beta-Mg2SiO4 by r²SCAN+rVV10 → bulk modulus 176 GPa [expt.: bulk modulus = 174 GPa (beta)]